r²SCAN run on FeNi5 (No. 12) finished: volume per atom = 11 Å³ per atom
r²SCAN+U run on Sr5Fe4O10 (No. 139) finished: magnetic moment = 0.0 Bohr magnetons per atom
PBEsol+DMFT at 600 K with a fixed double counting, paramagnetic run on MnNi2Zn2 (No. 83), double counting: fixed, kelvin: 600 finished: charge gap of the paramagnetic DMFT solution = 0.0 eV, DMFT long-time local moment along one axis in the paramagnetic state, maximum over sites = 3.5 μB, largest instantaneous local magnetic moment along one axis from DMFT = 3.65 μB
r²SCAN run on NaMn2As2 (I4/mmm) finished: heat of formation = -0.5 eV atom⁻¹
r²SCAN+U+rVV10 run on Pb2MnNbO6 (No. 8) finished: mass per unit volume = 8.48 g/cm³, energy above the convex hull of competing phases = 24 meV atom⁻¹
r²SCAN run on Na2NbSbO6 (No. 74) finished: heat of formation = -2.2 eV atom⁻¹
r²SCAN fit to orders, mean field run on CuFeO2 (No. 33), transition: Néel finished: mean-field Néel temperature T_N from energy mapping = 1190 K
RPBE run on Ta2NiSi2 (Immm), compare: mixture finished: RPBE band gap = 0.00 eV